Computed values

[r2SCAN on r2SCAN+rVV10 geometries] pristine W(110), surface W atom (bonded to H and 10 W; level with the adsorbate-free surface's top heavy atom) beside intact adsorbed (benzene)(1,3-cyclohexadiene)ruthenium, coverage 0.88 per nm² (remark: partly dissociated, with a bond stretched by over 18%): ground-state Bader charge of W = 0.03 e, final-state partial charge on W from Bader analysis, including the charge of the core hole = -0.54 e